First-principles data

monoclinic ZrO2 (P21/c), Ge(Zr)–Si(Zr) complex, charge -1, spin 1/2, about C1 symmetry, nucleus: Zr with 7 O at 2.05 to 2.27 Å, 3.64 Å from the atom with the most spin; DD-PBE0 on HSE06 geometries (remark: this charge is never the stable one; the isotropic part lacks core polarization); axial ⁹¹Zr hyperfine coupling b (A∥ = a + 2b): -1.20 MHz
ordered Hf0.5Zr0.5O2 (Pc), Si(Hf)–O(i) complex, polar orthorhombic phase, Hf and Zr in alternate (001) planes, charge -1, spin 1/2, about C1 symmetry, nucleus: Zr with 8 O at 2.13 to 2.45 Å, 2.29 Å from the atom with the most spin; HSE (remark: this charge is never the stable one; the isotropic part lacks core polarization); axial ⁹¹Zr hyperfine coupling b (A∥ = a + 2b): 0.75 MHz